Simulation summary

According to RPBE//rev-vdW-DF2, the reaction SiH2I2* → SiHI2* + H* on Si-terminated PtSi(011) (axes b < a < c) precovered with 3.8 CH3 per nm² (1.58 nm² cell) (remark: it binds differently on the clean surface) has an energy of the transition state less that on the clean surface, both relative to the gas of -0.39 eV.
According to HSE06, an As-vacancy defect near the interface of pseudomorphically strained In$_{0.5}$Ga$_{0.5}$As on InP(001) (9.6 Å into the In0.5Ga0.5As from interface 2, at a site bonded to 2 Ga + 2 In) (remark: one site in one model; one charge is only metastable; the defect moves or rebonds away from this site; not converged with the cell's size; this method missed its lab check) has a transition level above valence band of InP (-2/-3) of 1.42 eV and a transition level below conduction band of InP (-2/-3) of -0.10 eV.
According to r2SCAN, the vacancy-silicon pair (V$_\text{O}$–Si$_\text{La}$) in hexagonal La$_2$O$_3$ (charge +3, at a 4-fold site of O, 6-fold site of O and a 4-fold site of O, C1 symmetry, local vibrational mode: the highest of 4) (remark: its lab check passed, but had no case like this) has an isotope shift of the harmonic wavenumber (³⁰Si in place of ²⁸Si at the defect's Si) of -13.3 cm-1.
At the DD-r2SCAN level, zinc-site titanium in ZnSe (in its lowest form at each charge) (remark: not checked against measurements) shows a transition level above valence band (+1/0) of 1.45 eV, a pressure coefficient of the transition level's height above the valence band (+1/0) of -3 meV/GPa and a pressure coefficient of the transition level's depth below the conduction band (+1/0) of 73 meV/GPa. When ZnSe (F-43m) is measured, the defect level above the valence band is 1.75 eV (for Ti, donor (0/+), substitutional on cation site).
According to HSE06 ΔSCF on r2SCAN geometries, an iridium interstitial defect in 4H-SiC (4H polytype, charge -1, atom: C with 3 Si at 1.76 to 1.88 Å and 1 Ir at 2.08 Å, 2.1 Å from the defect) (remark: such values missed their lab check) has a core-level C 1s binding-energy shift (relative to the same site in the perfect crystal) of -1.27 eV and a core-level C 1s binding-energy shift (relative to the mean over C's sites in the perfect crystal) of -1.29 eV.
At the HSE06 on r2SCAN geometries level, an O atom (bonded to 4 In; 2.60 Å from the defect) at an O vacancy (charge +2; the missing O was bonded to 4 In; nearest metals In at 2.2 Å, In at 2.5 Å, In at 2.5 Å, In at 2.6 Å and In at 3.1 Å) in amorphous In-Ga-Zn-O (In:Ga:Zn = 4:1:1) (remark: such values missed their lab check; a learned potential made the glass) shows a quadrupole coupling C_Q of ¹⁷O of -2.51 MHz.
At the PBEsol on r2SCAN+rVV10 geometries level, an isolated slab with 6 metal-atom layers built from bulk ferroelectric Pca21 ZrO$_2$ in the (111) orientation (polar axis c, with 1 × (OH⁻ added on the positive face and H⁺ added on the negative face), doped with 1 Al for Zr and 1 interstitial H per 46 Å² cell, dopants in the outermost cation layer at the polarization's negative face) (remark: the same calculation in r2SCAN+rVV10 missed its lab check; includes a lasting rearrangement of the host) shows a segregation energy from the film's middle (negative if favorable) of -1.198 eV per Al.
At the HISS level, a normal As-As bond with an extra N atom near the Al$_2$O$_3$/In$_{0.5}$Ga$_{0.5}$As(001) interface with As termination (1.2 Å into the In0.5Ga0.5As from interface 1, the upper As-terminated (001) face of In0.5Ga0.5As against Al2O3) (remark: one site in one model; a metastable level in HSE06; includes a wider rearrangement of the stack; the same calculation in HSE06 missed its lab check) shows a transition level above valence band of In0.5Ga0.5As (+1/0) of 0.21 eV and a transition level above valence band of In0.5Ga0.5As (0/-1) of 0.46 eV.
At the RPBE ΔSCF on r2SCAN+rVV10 geometries level, a Si atom (in SiH; bonded to H, and to 4 W of the surface) of the adsorbed product of the step SiH3* → SiH2* + H* (earlier: SiH4 dissociates at its bond to H) on clean W(110) surface (coverage 0.88 per nm²) (remark: its lab check passed, but had no case like this; the product may have lower forms) shows a core-level Si 2p3/2 binding energy (from the Fermi level, calibrated to one measured line) of 99.31 eV.
According to r2SCAN+rVV10, the reaction NH2* → NH* + H* (decomposition of an adsorbed fragment; the group's H moves to a surface C atom that is bonded to its site) at two bonded surface atoms (C-NH2 and bare C) on diamond(110) with H covering the rest of the surface (1.07 nm² cell) has a change in the cell's outward dipole (at the transition state, from the surface before the step) of -0.14 e Å and a change in the cell's outward dipole (with the products adsorbed, from the surface before the step) of -0.12 e Å.
According to r2SCAN, an O vacancy holding one H (charge +1) in amorphous In-Zn oxide (In:Zn = 1:5) (remark: not checked against measurements; a learned potential made the glass; with the core hole its sign may differ; some sites include a lasting rearrangement of the glass) has a scatter (1σ) of the initial-state O 1s binding-energy shift (among 19 sites, each averaged over the O within 4 Å of the defect, relative to the same atoms without it) of 0.13 eV.
According to HSE06, a silver interstitial defect in beta-Si$_3$N$_4$ (charge 0, spin 1/2, about C3h symmetry, nucleus: N with 3 Si at 1.75 to 1.77 Å and 1 Ag at 2.53 Å, 2.53 Å from the atom with the most spin, mean of 3 alike) has a net p spin on the atom (in its PAW sphere) of 0.035 electrons.
At the rev-vdW-DF2//r2SCAN+rVV10 level, the reaction Ga* + 3 F* + 2 SiBr4(g) → Ga vacancy + GaFBr2(g) + 2 SiFBr3(g) at a top Ga atom (originally bonded to 5 F) on (01$\bar{1}$2) GaF$_3$ at the fivefold site (2.01 nm² cell) (remark: r2SCAN+rVV10 missed its lab check on which materials etch) shows an overall reaction energy per atom removed of 1.71 eV.
According to RPBE on r2SCAN geometries, lanthanum diffusion by exchange with a vacancy in AlOs [Pm$\bar{3}$m] (on Al's site, paired with a vacancy of Al) (remark: not checked against measurements; an upper bound; activation energies built on it missed their lab check) has a migration barrier (in all three dimensions) of 4.46 eV and a top of the highest hop in which the guest moves (above the lowest guest-vacancy pair) of 2.39 eV.
At the rev-vdW-DF2//r2SCAN+rVV10 level, the reaction H2O → OH* + H* (dissociative adsorption) on Ni(111) clean surface (0.83 nm² cell) (remark: r2SCAN+rVV10 missed its lab check on barriers) shows an activation barrier (from the adsorbed state) of 0.93 eV, a transition-state energy (relative to the separated reactants) of 0.51 eV and a reverse barrier of 1.26 eV.
At the r2SCAN-D4/SMD//B3LYP-D4 level, the aqueous-phase reaction of H$_3$PO$_4$, aided by H$_3$O⁺, with the silicon nitride model compound Si(NH$_2$)$_2$(OH)-NHSiH$_3$ to break the Si–N bond (3 further explicit waters, etchant at 1 mol/L, its parts already together, associative path) (remark: this method missed its lab check) shows a Gibbs energy of the third intermediate relative to the separated reactants (adduct, 25 °C) of -69.3 kJ/mol.
According to HSE06 on r2SCAN geometries, an In atom (neighbours O at 2.07, 2.17, 2.19 and 2.20 Å; H at 1.87 Å; nearest metal In at 3.04 Å; 1.87 Å from the defect) at interstitial H (charge -1; as H on metal; nearest metals In at 1.9 Å, In at 2.0 Å, Zn at 2.7 Å, In at 3.2 Å and In at 3.4 Å) in In-Zn-O in the amorphous phase (In:Zn at. ratio 5:1) (remark: such values missed their lab check, which had only other elements; a learned potential made the glass; usually not the lowest form at this charge) has a quadrupole coupling C_Q of ¹¹⁵In of 262 MHz and a field-gradient asymmetry η of 0.69.
At the PBEsol level, the band of the Si-N stretch of NH2 bonded to Si (one mode per cell) at the reacting site after the step N-H* + Hf(NEtMe)4 → N-Hf(NEtMe)3* + HNEtMe on α-cristobalite SiO2(101) with 4.9 NH2 per nm² (1.6 nm² cell) (remark: not checked against measurements; one of several forms of this termination; the product may have lower forms) shows an infrared intensity (per cell, field normal to the surface) of 3.5 km/mol.
According to r2SCAN+rVV10 with HSE06 band edges, magnesium-site titanium in ordered Mg$_{0.5}$Zn$_{0.5}$Se [P$\bar{4}$m2] (an ordered alloy) (remark: this method missed its lab check on levels) has a zero phonon line (hole capture at charge 0) of 1.91 eV, a relaxation energy (hole capture at charge 0) of 0.38 eV, a mean phonon energy (hole capture at charge 0) of 25 meV, a lower bound on the Huang Rhys factor (hole capture at charge 0) of 15.2, a classical barrier to nonradiative capture (hole capture at charge 0) of 1.53 eV and an emission width at 300 K (hole capture at charge 0) of 0.34 eV.
At the r2SCAN+rVV10 level, an isolated W adatom on Mo(110) with 25% Ag in the top layer (remark: the adatom is metastable, as it's lower once it enters or rearranges the surface; the added element's arrangement is assumed) shows a distance to the nearest Mo atom (at its lowest site) of 2.39 Å, a height above the clean surface's outermost atom (at its lowest site) of 1.32 Å, a Bader charge (at its lowest site) of -0.10 e and a magnitude of its Hirshfeld spin moment (at its lowest site) of 0.00 μB.
According to rev-vdW-DF2, SiH$_3$CH$_3$/TaSi$_2$(10$\bar{1}$2) (Si-terminated, Si precoverage 11.8 nm⁻²) (1.53 nm² cell) has a net Bader charge on the adsorbate of -0.04 e, a work function change on adsorption of -0.08 eV and a highest harmonic wavenumber of the adsorbate of 3021 cm-1.
According to r2SCAN + Kubo-Greenwood on PBEsol geometries, randomly placed As atoms on Al sites in Al [Fm-3m] (2.9 per 100 lattice sites, atoms at rest, averaged over directions) has a residual resistivity of 5.3 μΩ cm and a residual resistivity per defect concentration of 1.8 μΩ cm per % of sites.
According to HISS, O vacancy with 2 added F atoms near the amorphous Al$_2$O$_3$/amorphous SiO$_2$ interface (1.7 Å into the amorphous SiO2 from interface 1) (remark: one site in one model; includes a wider rearrangement of the stack; its depth differs with its charge; not checked against measurements) has a binding energy (positive if bound) relative to 2 free F atoms (charge +2 before and after) of 6.73 eV and a binding energy (positive if bound) relative to 2 free F atoms (Fermi level at the VBM of amorphous Al2O3) of 6.73 eV.
At the PBEsol on r2SCAN geometries level, an extra Mn atom in organosilicate glass (SiCOH), CH$_2$ bridge fraction 25% (charge +2, Fermi level at mid-gap, mean over cells' lowest sites) (remark: not checked against measurements; the glass is a bond-switching model) shows a solution energy (against bulk Mn) of 4.33 eV and a solution energy (against a free Mn atom) of -0.22 eV.
At the r2SCAN level, a Ga atom (bonded to 4 O; 2.81 Å from the defect) at interstitial H (charge -1; as H on metal; nearest metals Zn at 1.6 Å, Zn at 1.7 Å, Ga at 2.8 Å, Ga at 3.3 Å and Zn at 3.4 Å) in Ga-Zn-O in the amorphous phase (Ga:Zn at. ratio 1:1) (remark: not checked against measurements; a learned potential made the glass; usually not the lowest form at this charge; includes a lasting rearrangement of the glass; without the cell's charged background, about 0.2 eV higher per unit of positive charge; with the core hole its sign may differ) shows an initial-state Ga 1s binding-energy shift (relative to its element's mean in the defect-free film) of -0.26 eV and an initial-state Ga 1s binding-energy shift (relative to the same atom without the defect) of -0.34 eV.
According to r2SCAN, substitutionally Cl-doped w-CdSe (P6₃mc), Cl_Se at 1.39% site fraction of the Se sublattice, 2.4×10²⁰ cm⁻³ (periodic array of neutral dopants, at the undoped r2SCAN+rVV10 lattice, no spin-orbit coupling) (remark: not checked against measurements) has a shift of the valence band edge on doping (aligned at the host's cores) of -0.025 eV, a spectral weight kept by the valence band edge of 98 %, a share of the valence band edge on Cl of 0.1 %, a shift of the conduction band edge on doping (aligned at the host's cores) of -0.037 eV, a spectral weight kept by the conduction band edge of 99 % and a share of the conduction band edge on Cl of 0.4 %.
According to LDA, Ba,Mo-codoped polar orthorhombic ZrO$_2$ (Pca2₁) with 3.12% Ba and 3.12% Mo on the cation sites (stress-free, one quasi-random Zr30BaMoO64 cell, single domain, axis 1 the long one and 3 along the polarization as counted from fluorite) (remark: not checked against measurements; uncertain, as one strain is very soft) has a piezoelectric constant d33 of -4.8 pm/V, a piezoelectric constant d31 of -3.3 pm/V, a piezoelectric constant d32 of -1.8 pm/V, a piezoelectric constant d15 of -2.4 pm/V and a piezoelectric constant d24 of 11.4 pm/V.
At the LDA level, polar orthorhombic (Pca21) Hf$_{0.5}$Zr$_{0.5}$O$_2$ with C on 3.12% of the anion sites and compensating vacancies on 3.12% of the O sites (stress-free, one quasi-random Hf16Zr16C2O60 cell) (remark: not checked against measurements) shows a lattice constant a of 5.168 Å, a lattice constant b of 5.022 Å and a lattice constant c of 5.038 Å.
According to r2SCAN, Cl migration by the interstitial mechanism in HfB2 [P6/mmm] (at the highest saddle for diffusion in three dimensions, Cl next to 2 B) (remark: rough, from a coarse k-mesh) has a relaxation volume of 24.0 Å³.
At the HISS level, N on O's site in HfZrO4 [Pc] (on the O site with 2 Hf + 1 Zr neighbours at a mean 2.11 Å, net spin 1 μB at charge 0 and 0 μB at charge -1, in a metastable form at charge -1) (remark: one charge is never the lowest (negative U); the host also self-traps holes; such barriers missed their lab check, and real ones can be far lower) shows a classical capture barrier from the configuration-coordinate curves (hole capture at charge -1) of 0.53 eV and a Marcus capture barrier (hole capture at charge -1) of 0.50 eV.
At the binary-encounter-Bethe (BEB) theory on Hartree-Fock orbitals with an ωB97M-V threshold level, gaseous SiCl2(C2H4) (name: dichloro(ethylene)silicon) (remark: this method missed its lab check) shows a peak total electron-impact ionization cross section of 13.9 Å².
According to HSE06, yttrium-site nickel in trigonal YOF (remark: a further charge may be stable; this method missed its lab check) has a lowest stable charge of -2 e.